First-principles data

| crystal | space group | functional | result |
|---|---|---|---|
| CoNi15Ge4 | P4/mmm, No. 123 | DFT-r2SCAN | mean Bader charge (Co) 0.27 e; mean Bader charge (Ni) -0.07 e; mean Bader charge (Ge) 0.21 e |
| MnPtSi | P-6m2, No. 187 | DFT-r2SCAN | mean Bader charge (Mn) 0.95 e; mean Bader charge (Pt) -1.62 e; mean Bader charge (Si) 0.67 e |
| NbRu | Pmma, No. 51 | DFT-r2SCAN | mean Bader charge (Nb) 1.13 e; mean Bader charge (Ru) -1.13 e |
| Rb2MnF6 | P6_3mc, No. 186 | r2SCAN+U | mean Bader charge (Rb) 0.93 e; mean Bader charge (Mn) 2.25 e; mean Bader charge (F) -0.68 e |